Calculated properties

Formula, Space group, System, Functional, Electron affinity (EA) [eV]
HP2-SiS₂, -, "(100) slab, outermost layer a half-occupied layer of Si, subsurface 0.5 S (out of 2 S), 1.5 S (out of 2 S), a half-occupied layer of Si and S, from the bulk band edges", r2SCAN, 3.44
GaTi₂V₂Se₈, "Imm2, #44", "(011) slab, outermost layer Ga, subsurface Se, from the bulk band edges", r2SCAN, 5.47
Ag2CdSnTe4, I-42m, "(110) surface, ending in Ag2Te2 over CdSnTe2, from the bulk band edges", r2SCAN+rVV10, 5.36
Ca₄ZrN₄, "P1̄, #2", "(22̄1) slab, outermost layer Ca₄ZrN₄, subsurface Ca₄ZrN₄, from the bulk band edges", HSE06, 0.93